First-principles data

| compound | system | method | remark | result |
|---|---|---|---|---|
| dangling bond on a silicon atom with two Si and one O nearest neighbors, in the vicinity of the HfSiO4/Si(001) interface | 0.7 Å into the Si from interface 1, the upper (001) face of Si against HfSiO4, total charge +1, reaction: Si-H + H on an anion → bare Si + H2 | r²SCAN | one path at one site in one model; the same calculation in HSE06 missed its lab check | reverse barrier 0.13 eV |
| OH-terminated α-cristobalite SiO2(101) with 4.9 OH nm⁻² as single silanols | reaction O-Zr(C5H5)(NMe2)2* + H2 → O-ZrH(C5H5)(NMe2)* + HNMe2 (co-reactant's ligand exchange; following O-H* + ZrCp(NMe2)3 → O-Zr(C5H5)(NMe2)2* + HNMe2; the grafted Zr is bonded to one O of the surface), 1.63 nm² supercell | r2SCAN+rVV10 | this method missed its lab check on barriers; other bonds change too | reverse barrier (from the adsorbed products) 0.96 eV |
| β-Si3N4(0001) with 6.0 NH2 and 6.0 NH per nm² | reaction N-Si(SiCl3)Cl2* + NH2 → N-Si(SiCl3)Cl(NH2)* + Cl (ligand's substitution by a radical; following N-H* + Si2Cl6 → N-Si(SiCl3)Cl2* + HCl; the grafted Si is bonded to one NH of the surface; SiCl3 = trichlorosilyl), 1.50 nm² cell | rev-vdW-DF2//r2SCAN+rVV10 | not checked against measurements; a barrierless path may exist; a state is metallic, and so sensitive to the k-mesh | reverse barrier (from the adsorbed products) 1.71 eV; overall barrier (largest rise from any state to a later one, desorption included) 1.62 eV |
| F/Si(100)-(2×1) with F-Si-Si-F dimers | etch step (*Si)2SiF2 + Cl2(g) → (*Si)SiClF2 + *SiCl (Cl2 breaking the Si-Si back bond; once the site has reacted with 1 F2), 1.18 nm² surface cell | HSE06-D3(BJ)//r2SCAN+rVV10 with a ωB97M-V cluster correction | r2SCAN+rVV10 missed its lab check on barriers; a lower path may exist; for an etchant aimed at that atom, though a free one may go elsewhere; the molecule's second half may instead land elsewhere or escape | reverse barrier 3.75 eV |
| clean AlN(000-1)-2×2 with Al adatoms | reaction GaCl3(g) → GaCl2* + Cl* (dissociative adsorption; GaCl2 goes to the N rest atom and Cl to the Al adatom) at an adatom and the nearest rest atom (bare Al and bare N), 1.00 nm² cell | RPBE//r2SCAN+rVV10 | r2SCAN+rVV10 missed its lab check on barriers; other bonds change too | reverse barrier 0.19 eV |
| model 3 of the (Si2O)≡Si• dangling bond near the Si(001)/SiO2 interface | 0.7 Å into the Si from interface 2, total charge 0, reaction: Si-H + H′2 → Si-H′ + HH′ | r2SCAN+rVV10 | one path at one site in one model; the products have a lower arrangement; the same calculation in HSE06 missed its lab check | reverse barrier 1.33 eV; reaction energy (final less initial state) 0.13 eV |
| GaN(10-10) surface with one NH2 on every surface Ga atom and one H on every surface N atom | etch step *Ga + *NH + HF(g) + NH3(g) → *Ga-F + *NH-H + NH3(g) (HF splitting its H-F bond over Ga and NH, with NH3 as the proton's relay), 0.99 nm² surface cell | r2SCAN+rVV10 | not checked against measurements; a barrierless path may exist; a higher saddle may lie on the way; other bonds change too; the saddle covers only a later part of the step; the saddle covers only part of the step | reverse barrier (from an intermediate) 0.67 eV |